DFT results

* Cd3ZnSSe3 (space group R3m): GGA-PBE cell parameter a 8.511 Å, cell parameter along the c axis 10.38 Å
* WGe2 (space group Immm), under +0.8% of biaxial strain in the (100) plane: GGA-PBE cell parameter a 3.326 Å, length of lattice vector b 3.370 Å, cell parameter along the c axis 8.357 Å